Computed values

formula & space group & theory & elastic tensor component C$_{44}$ [GPa] & Voigt-Reuss-Hill Poisson ratio ν$_{VRH}$ & polycrystalline longitudinal elastic wave velocity v$_{l}$ [km s⁻¹] & polycrystalline transverse sound velocity [km s⁻¹] & Debye temperature Θ$_{D}$ from the average sound velocity [K] \\
\hline
BaCdO2 & P3121 & PET-OMat-S (machine-learned potential) & 15.71 & 0.388 & 3.973 & 1.699 & 208.7 \\
Mg3Zn3S5Se & P3m1 & PET-OMAD-S (machine-learned potential) & 17.26 & 0.343 & 5.273 & 2.578 & 310.6 \\
Pb$_{3}$Sn$_{3}$S$_{4}$Se$_{2}$ & P3m1, no. 156 & DFT (LDA) & 54.38 & 0.257 & 3.908 & 2.234 & 254.1 \\
PdMn$_{8}$ & I4/mmm, no. 139 & PET-OMat-S (machine-learned potential) & 111.2 & 0.015 & 4.179 & 2.932 & 414.1 \\